compound & symmetry & case & method & remark & result \\
\hline
A-type lanthanum oxide & - & (F_O + Zr_La) complex, charge +1, spin 1/2, on the O site with 6 La at a mean 2.73 Å, about C1 symmetry, nucleus: F with 5 La at 2.62 to 2.92 Å and 2 O at 2.95 to 3.00 Å, part of the defect, 3.32 Å from the atom with the most spin & DD-PBE0 on HSE06 geometries & - & isotropic part of the fluorine-19 hyperfine coupling 11.8 MHz; anisotropic hf coupling A_aniso of ¹⁹F (A∥ = A_iso + 2A_aniso) 2.11 MHz; net spin within the atom's Voronoi cell 0.004 electrons \\
monoclinic zirconia & - & (F_O + Mg_Zr) complex, charge 0, spin 1/2, on the O site with 3 Zr at a mean 2.09 Å, about C1 symmetry, nucleus: F with 1 Mg at 2.06 Å and 2 Zr at 2.16 to 2.26 Å, part of the defect, 2.74 Å from the atom with the most spin & HSE & this charge is never the stable one; in a test radical the isotropic part was over 25% off the all-electron value & isotropic part of the fluorine-19 hyperfine coupling 4.12 MHz; anisotropic hf coupling A_aniso of ¹⁹F (A∥ = A_iso + 2A_aniso) 6.57 MHz \\
alpha-alumina & - & (F_O + Y_Al) complex, charge 0, spin 1/2, about C1 symmetry, nucleus: F with 2 Al at 1.72 to 1.86 Å and 1 Y at 2.12 Å, part of the defect, 2.12 Å from the atom with the most spin & r2SCAN on HSE06 geometries & this charge is never the stable one; in a test radical the isotropic part was over 25% off the all-electron value & isotropic part of the fluorine-19 hyperfine coupling 586 MHz; anisotropic hf coupling A_aniso of ¹⁹F (A∥ = A_iso + 2A_aniso) 84.1 MHz \\
monoclinic HfO2 & P21/c & F on O's site next to La on Hf's site, charge +1, spin 1/2, on the O site with 3 Hf at a mean 2.08 Å, about C1 symmetry, nucleus: F with 2 Hf at 2.08 to 2.23 Å and 1 La at 2.32 Å, part of the defect, 3.11 Å from the atom with the most spin & PBEsol on HSE06 geometries & in a test radical the isotropic part was over 25% off the all-electron value & isotropic part of the fluorine-19 hyperfine coupling 0.06 MHz; anisotropic hf coupling A_aniso of ¹⁹F (A∥ = A_iso + 2A_aniso) 0.98 MHz \\
ZrSiO4 & I41/amd & F on O's site next to P on Si's site, charge -1, spin 1/2, about C1 symmetry, nucleus: F with 2 Zr at 2.10 to 2.18 Å, 3 O at 2.32 to 2.40 Å and 1 P at 2.40 Å, part of the defect, 2.18 Å from the atom with the most spin & DD-PBE0 on HSE06 geometries & this charge is never the stable one & isotropic part of the fluorine-19 hyperfine coupling 14.0 MHz; anisotropic hf coupling A_aniso of ¹⁹F (A∥ = A_iso + 2A_aniso) 37.0 MHz; net spin within the atom's Voronoi cell 0.059 electrons \\
rutile tin dioxide & P42/mnm, No. 136 & (Al_Sn + F_O) complex, charge +1, spin 1/2, about Cs symmetry, nucleus: F with 2 Sn at 2.18 to 2.19 Å and 1 Al at 2.21 Å, part of the defect, 2.98 Å from the atom with the most spin & r2SCAN on HSE06 geometries & in a test radical the isotropic part was over 25% off the all-electron value & isotropic part of the fluorine-19 hyperfine coupling -7.42 MHz; anisotropic hf coupling A_aniso of ¹⁹F (A∥ = A_iso + 2A_aniso) 0.38 MHz \\
zircon-type hafnium silicate & - & (F_O + Va_O) complex, charge 0, spin 1/2, about Cs symmetry, nucleus: F with 2 Hf at 2.06 to 2.27 Å and 1 Si at 2.35 Å, part of the defect, 2.35 Å from the atom with the most spin & r2SCAN on HSE06 geometries & this charge is never the stable one; in a test radical the isotropic part was over 25% off the all-electron value & isotropic part of the fluorine-19 hyperfine coupling 536 MHz; anisotropic hf coupling A_aniso of ¹⁹F (A∥ = A_iso + 2A_aniso) 53.1 MHz \\
β-gallium oxide & C2/m, No. 12 & (Be_Ga + F_O) complex, charge +1, spin 1/2, on the Ga site with 4 O at a mean 1.84 Å and the O site with 3 Ga at a mean 1.91 Å, about C1 symmetry, nucleus: F with 1 Be at 1.71 Å, part of the defect, 2.63 Å from the atom with the most spin & PBEsol on HSE06 geometries & in a test radical the isotropic part was over 25% off the all-electron value & isotropic part of the fluorine-19 hyperfine coupling 1.15 MHz; anisotropic hf coupling A_aniso of ¹⁹F (A∥ = A_iso + 2A_aniso) 16.1 MHz \\